WTaGeSi3 (P4mm), +6.75% shear strain between [100] and [001] by DFT-PBEsol -> average nearest-neighbor distance ⟨d$_{NN}$⟩ 2.601 angstrom, shortest bond length from Ta to its first coordination sphere 2.613 angstrom, distance from Ta to its farthest first-shell neighbor 2.737 angstrom
ZrSnSSe$_{3}$, two-dimensional (2D) nanosheet, +3.6% uniaxial strain along a shortest lattice vector, other dimensions held by DFT-PBE -> average nearest-neighbor distance ⟨d$_{NN}$⟩ 2.638 angstrom, thickness excluding van der Waals radii 3.230 angstrom, shortest bond length from Zr to its first coordination sphere 2.495 angstrom, distance from Zr to its farthest first-shell neighbor 2.826 angstrom
tetragonal aluminum gallium arsenide AlGa$_{2}$As$_{3}$ (I$\bar{4}$m2, no. 119), on the lattice of AlGa2P3 by DFT-PBEsol -> average nearest-neighbor distance ⟨d$_{NN}$⟩ 2.359 angstrom, mean distance d$_{avg}$ of the 4 nearest atoms from the As site 2.360 angstrom
orthorhombic ordered Zr$_{0.5}$Ti$_{0.5}$Ge (Pmma, no. 51), +3% shear strain between [010] and [001] by DFT-PBEsol -> average nearest-neighbor distance ⟨d$_{NN}$⟩ 2.694 angstrom, shortest bond length from Ge to its first coordination sphere 2.694 angstrom, distance from Ge to its farthest first-shell neighbor 3.077 angstrom